Calculated properties

crystal	case	theory	remark	mean I-Al ICOHP (added I bonded to 2 Al) [eV]	mean I-Al bond order ICOBI (added I bonded to 2 Al)
I-covered Al(111) at a coverage of 3.6 I atoms/nm², starting from the clean surface	surface unit cell of 0.83 nm²	r²SCAN+rVV10	from a provisional projection	-2.47	0.43